formula	symmetry	case	method	remark	result
theta-Al2O3	C2/m	Hf on Al's site next to a vacancy of Al, charge +1, spin 3/2, on the Al site with 4 O at a mean 1.77 Å and the Al site with 4 O at a mean 1.77 Å, about Cs symmetry, nucleus: Al with 4 O at 1.74 to 1.80 Å, 1.8 Å from the atom with the most spin, mean of 2 alike	r2SCAN on HSE06 geometries	the ground state is unsure	²⁷Al quadrupolar coupling constant -6.56 MHz; spin density integrated over the atom's Voronoi cell -0.004 electrons
wurtzite aluminum nitride	P63mc	defect pair of a B-for-Al substitution and a Li-for-Al substitution, charge 0, spin 1, about C1 symmetry, nucleus: Al with 4 N at 1.87 to 1.91 Å, 4.73 Å from the atom with the most spin	HSE06 hybrid DFT	-	²⁷Al quadrupolar coupling constant 5.14 MHz; η 0.46; spin density integrated over the atom's Voronoi cell -0.003 electrons; PAW-sphere s spin population of the atom -0.003 electrons; net p-electron spin within the atom's projector augmented-wave sphere -0.005 electrons; d-projected spin magnetization within the atom's PAW sphere 0.003 electrons